Computed values

compound  space group  functional  net magnetic moment μ [μB/atom]
rubidium lanthanum tungstate (RbLaW2O8)  C2/m, #12  r2SCAN  0.0